Computed values

Task: estimate the ωB97M-V//ωB97X-D3(BJ) result for gaseous Mg(NHMe) (name: (methylamido)magnesium) (remark: not checked against measurements).
Answer: adiabatic ionization energy 6.91 eV

Q: What does B2GP-PLYP-D3(BJ)//ωB97X-D3(BJ) give for gaseous TiFCl3 (name: trichlorofluorotitanium) (remark: not checked against measurements)?
A: The adiabatic ionization energy is 11.44 eV, the vertical first electron affinity is 1.90 eV, the electron affinity (adiabatic) is 2.55 eV and the vertical detachment energy of the anion is 3.02 eV.